DFT results

With PBEsol, we obtain for Mn2Ag5Ga in Pbam (remark: not the ground state) a formation enthalpy of 0.18 eV per atom.

With rVV10, we obtain for ErSeI in Pmmn (remark: not the ground state) a magnetic moment of 0.97 Bohr magnetons per atom.

Calculations on URh2Ge2 in I4/mmm ([100] axis strained uniaxially by +2.4%) with r2SCAN yield a V/N of 17.9 Å^3/atom.

With r2SCAN, we obtain for MgCd2Hg2Te5 in I-4m2 ([001] axis strained uniaxially by -1%) a V/N of 35.0 Å^3/atom.

With PBE0-1/3, we obtain for SnGe2SiO8 in P-4 an onset energy of strong light absorption (abs. coeff. 10/μm) of 7.211 eV, a reflectance at 589 nm of 4.845 %, a refractive index n (λ = 589 nm) of 1.565, an extinction coefficient κ (λ = 589 nm) of 0.000, a refractive index n (λ = 193 nm) of 1.794 and an extinction coefficient κ (λ = 193 nm) of 0.000.

Calculations on PbCdS2 in P4/mmm with BEEF-vdW yield a theoretical energy gap of 0.00 eV.

With LDA, we obtain for Cr3Pd in Pm-3n (remark: doubtful: it includes the strain energy of another functional's geometry) a formation enthalpy of 0.21 eV per atom.

With PET-OMat-S (machine-learned potential), we obtain for Cd2ZnSSe2 in Cmc21 ([100] axis strained uniaxially by +1.2%) a strain energy of 0.604 meV/atom and a uniaxial normal stress (compression negative) of 0.616 GPa.

With rev-vdW-DF2, we obtain for Ru3Ni in Pmm2 ((001) in-plane biaxial strain of +1.5%, no out-of-plane cell relaxation) a density of electronic states g(E) within roughly 0.2 eV on either side of the Fermi level of 1.077 states/eV per atom, a ⟨v_F⟩ of 3.425 10⁵ m/s, a strain energy of 12.49 meV/atom and an avg. in-plane stress (+ = tension) of 9.829 GPa.

Calculations on CsLi3Ta4Se12 in Im-3 with PBEsol yield a formation enthalpy of -0.78 eV per atom.

Calculations on Cu2InGaO4 in P-6m2 with r2SCAN yield a theoretical direct gap E_g,dir of 1.415 eV.

With vdW-DF-C09, we obtain for triclinic CuWO4 in P-1 (+3% uniaxial strain along [001], other dimensions held) a density of electronic states g(E) within roughly 0.4 eV on either side of the Fermi level of 0.407 states/eV per atom.

Calculations on Nb2V2Pt in Pm (Pm order with 55% unlike pairs) with TASK yield a density of electronic states g(E) within roughly 0.4 eV on either side of the Fermi level of 1.009 states/eV per atom.

Calculations on Nb5Si3 in I4/mcm (-1.2% biaxial strain in the (110) plane) with r2SCAN yield a theoretical energy gap of 0.00 eV. As measured, unstrained Nb5Si3 (I4/mcm) has a band gap of 0 eV (metallic, no gap).

With AM05, we obtain for Y2ScInN in P4/mmm a V/N of 20.3 Å^3/atom.

Calculations on Cd2Mg5S7 in R3m with MACE-MPA-0 (machine-learned potential) yield a Voigt–Reuss–Hill shear modulus of 17.81 GPa, a Young's modulus (Voigt–Reuss–Hill average) of 48.22 GPa, an elastic stiffness coefficient c11 of 85.64 GPa, an elastic stiffness coefficient c12 of 43.42 GPa, an elastic stiffness coefficient c13 of 36.54 GPa and an elastic stiffness coefficient c33 of 89.87 GPa.

Calculations on Ga3Al2N2P3 in Cm with SevenNet-0 (machine-learned potential) yield a formation enthalpy of -0.40 eV per atom.

With r2SCAN, we obtain for monoclinic Ba2BiTaO6 (biaxial ε_∥ = -1.5%, (010) plane) (remark: doubtful) an effective mass of electrons of 0.50 m_0.

With r2SCAN, we obtain for Pd3Ag2Sb in Cmmm a crystallographic density D_x of 10.82 g/cm³, a mean NN distance of 2.752 angstrom, an a-axis lattice constant of 4.352 angstrom, a b-axis lattice constant of 12.90 angstrom, a c of 3.590 angstrom and an average of the 12 shortest interatomic distances from the Sb site of 2.890 angstrom.

With optB88-vdW, we obtain for Au2CoSn in Fm-3m (remark: not the ground state; doubtful: it includes the strain energy of another functional's geometry) a structural energy difference relative to the P4/mmm form of 31.95 meV/atom.

Calculations on Cd5Hg3S7Te in Cm with PET-OMat-S (machine-learned potential) yield a V/N of 27.6 Å^3/atom.

With MS2, we obtain for LiGa6Al in P4/mmm (at 10 GPa) a theoretical energy gap of 0.00 eV.

With MACE-MPA-0 (machine-learned potential), we obtain for Ta4VPd in Amm2 ([100] axis strained uniaxially by +3%) a V/N of 17.0 Å^3/atom.

Calculations on pyrophyllite dehydroxylate (Al2Si4O11) with vdW-DF2 (remark: doubtful: it includes the strain energy of another functional's geometry) yield a formation enthalpy of -2.98 eV per atom.

With MS1, we obtain for Ga2Al4N5P in P3m1 a density of electronic states g(E) within roughly 0.4 eV on either side of the Fermi level of 0.040 states/eV per atom.

Calculations on HfPdAs in P-62m with LAK yield a formation enthalpy of -0.70 eV per atom.

Calculations on Sr3MgFe2O9 in P3m1 with LDA yield a magnetic moment of 0.00 Bohr magnetons per atom.

Calculations on Cs2CdTiO4 in I-4 with r2SCAN yield a bulk modulus B of 48 GPa.

Calculations on Sc3Zn2In in P4/mmm with PBEsol yield a V/N of 19.2 Å^3/atom.

With HSE06, we obtain for monoclinic Cu2GeS3 in Cc a shortest Ge nearest-neighbour distance of 2.189 angstrom and a maximum first-shell Ge–neighbour separation r_max of 2.332 angstrom.

Calculations on NaHSe in P21/m with HSE06 (remark: doubtful) yield a directional harmonic mean hole mass ⟨1/m_h*⟩⁻¹ of 0.684 m_0.

With PBEsol, we obtain for Ir2Cu in P2/m a density of electronic states g(E) within roughly 0.2 eV on either side of the Fermi level of 1.166 states/eV per atom.